Calculated properties

Q: What does GGA-PBEsol give for cubic AuCu7 (space group Fm-3m)?
A: The bulk modulus is 168 GPa.

Q: What does GGA-PBEsol give for rhombohedral Mg2OsGa3 (space group R-3m)?
A: The bulk modulus is 111 GPa.

Q: What does r²SCAN give for YRu2Hg3 (space group P6/mmm)?
A: The bulk modulus is 116 GPa.

Q: What does PET-OMat-S (machine-learned potential) give for trigonal Be3Hg2Zn3S8 (space group P3m1)?
A: The bulk modulus is 69 GPa.